DFT results

According to HISS, H_i near HfO$_{2}$/In-terminated InP(001) (6.2 Å into the InP from interface 2, the lower cation-terminated (001) face of InP against HfO2, bonded to 1 P at charge +1, bonded to 1 In at charge -1, Fermi level at the VBM of InP, against H2 molecules) (remark: one site in one model; its depth differs with its charge; not checked against measurements) has a formation energy, charge state +1 of -0.20 eV and a formation energy, charge state -1 of 2.91 eV.

According to rev-vdW-DF2, the RhCl2/RhAl(110) adsorption system (Al/Rh-terminated, 6.9 Al(CH3)/nm² preadsorbed) (A = 1.01 nm²) (remark: this method missed its lab check on clean surfaces; an adsorbed state may be short-lived; only a state on top of the layer, and a chemisorbed one may have been missed) has a formation energy (reference species: Rh(s), HCl(g), H$_{2}$(g)) of 2.15 eV.

At the r2SCAN+rVV10//rev-vdW-DF2 level, Cu(P(CH3)3)Cp adsorbed on Cu(111) (remark: the same calculation in rev-vdW-DF2 missed its lab check) shows a formation energy (against Cu(P(CH3)3)Cp(g)) of -2.17 eV and an E$_{form}$ using solid Cu and CH$_{4}$, PH$_{3}$ and H$_{2}$ gases as references of 6.41 eV.

According to r2SCAN+rVV10//rev-vdW-DF2, atomic C adsorbed on Al-terminated γ-TiAl(110) precovered with 15.3 Al per nm² (1.37 nm² cell) (remark: the same calculation in rev-vdW-DF2 missed its lab check on clean surfaces; the slab's lower magnetic state isn't used) has a formation energy w.r.t. CH$_{4}$(g) + H$_{2}$(g) of 1.35 eV and a change in E$_{ads}$ with respect to the pristine surface (positive = less strongly bound) of 0.01 eV.

At the HISS level, a Ga vacancy near the interface of pseudomorphic Al0.5Ga0.5N on GaN(0001) (4.1 Å into the Al0.5Ga0.5N from interface 1, the Ga face, (0001), of GaN against Al0.5Ga0.5N, at a site bonded to 4 N, Fermi level at the VBM of GaN, against α-Ga) (remark: one site in one model; a hybrid's energy for a metal is a doubtful reference; not checked against measurements) shows a formation energy, charge state 0 of 8.08 eV, a formation energy, charge state -1 of 9.75 eV, a formation energy, charge state -2 of 11.98 eV and a formation energy, charge state -3 of 14.61 eV.

According to r2SCAN+rVV10//rev-vdW-DF2, OH adsorbate on Al/Cu-terminated θ-phase CuAl$_{2}$(101) (remark: the same calculation in rev-vdW-DF2 missed its lab check) has a formation energy w.r.t. H$_{2}$O(g) + H$_{2}$(g) of -1.37 eV.

According to HSE06 hybrid DFT, low-density a-InGaZnO$_{4}$ (5.53 g/cm³) with interstitial O (at a site where it rests at charge 0 as a peroxide ion, with O bonded to In at 2.29 Å, In at 2.29 Å, and O bonded to In at 2.12 Å, In at 2.22 Å, In at 2.31 Å, Fermi level at the conduction band minimum, against ½O2) (remark: a learned potential made the glass; not checked against measurements, and a related check on crystals missed; one site in one model; a lower form exists) has a formation energy of the defect in the -2 charge state of -1.17 eV.

At the HISS level, interstitial oxygen close to the interface of m-HfO$_{2}$(001) with amorphous SiO$_{2}$ (5.4 Å into the amorphous SiO2 from interface 2, bonded to 2 Si at charge 0, bonded to 2 Si at charge -2, Fermi level at the VBM of monoclinic HfO2, against O2 molecules) (remark: one site in one model; the defect moves or rebonds away from this site; not converged with the cell's size; not checked against measurements) shows a formation energy, charge state -2 of 7.57 eV.

According to HISS, O interstitial in amorphous In-Ga-O (In:Ga = 3:1) (at a site where it rests at charge 0 as a peroxide ion, with O bonded to In at 2.11 Å, In at 2.13 Å, and O bonded to In at 2.12 Å, Ga at 2.14 Å, Fermi level at the conduction band minimum, against ½O2) (remark: a learned potential made the glass; not checked against measurements, and a related check on crystals missed; a single hole may be bound too weakly; one site in one model; includes a lasting rearrangement of the glass) has a formation energy of the defect in the -1 charge state of -0.10 eV.

At the HSE06 hybrid DFT level, a silicon vacancy close to the Si(001)/HfO$_{2}$ interface (1.6 Å into the Si from interface 2, the lower (001) face of Si against HfO2, at a site bonded to 4 Si, Fermi level at the VBM of Si, against Si) (remark: one site in one model; a nearby site is lower; a lower state of another sort isn't counted; includes a wider rearrangement of the stack; not converged with the cell's size; not checked against measurements) shows a formation energy, charge state 0 of 2.89 eV.

At the r2SCAN+rVV10//rev-vdW-DF2 level, Al(C$_{2}$H$_{5}$) on the Al-terminated (110) surface of D0₂₃ ZrAl$_{3}$ (remark: the same calculation in rev-vdW-DF2 missed its lab check) shows a formation energy (reference species: Al(s), CH$_{4}$(g), H$_{2}$(g)) of 0.93 eV.

At the rev-vdW-DF2 level, atomic H adsorbed on Al-terminated RuAl(100) precovered with 2.5 acac per nm² (1.61 nm² cell, acac: acetylacetonate) (remark: this method missed its lab check on clean surfaces) shows a ΔE$_{f}$ (vs. H$_{2}$(g)) of -0.28 eV.